When Cs3H2F (space group Fmmm) is calculated with r²SCAN+D3(BJ)-ATM, the static dielectric constant κ is 8.8.
We ran r²SCAN+D3(BJ) on RbK2ScCl6 (space group R-3) (+1.5% uniaxial strain along [11-20]) and found that its static dielectric constant κ is 5.6.
We ran r2SCAN on Si2CN4 (space group Aea2) (+2.25% shear deformation between [001] and [100]) and found that its static dielectric constant κ is 6.3.
When Al3GaO6 (space group Pc) (uniaxial strain ε = -1% along [010]) is calculated with r2SCAN, the static dielectric constant κ is 12.9.
When Ag2PbSnCl6 (space group R3) is calculated with r2SCAN, the static dielectric constant κ is 19.1.
We ran PBEsol on Ag2TlBiCl6 (space group R3) (+1% biaxial strain in the (0001) plane) and found that its static dielectric constant κ is 14.2.
We ran PBEsol on YWN3 (space group R3c) (uniaxial strain ε = -3% along [11-20]) (remark: doubtful: two programs disagree under PBEsol) and found that its static dielectric constant κ is 83.3.
We ran r2SCAN on magnesium metavanadate (MgV2O6) (space group C2/m) (biaxially strained by -1.6% in the (001) plane) (remark: doubtful: this method may have relaxed the cell to another structure than the given one) and found that its static dielectric constant κ is 10.7.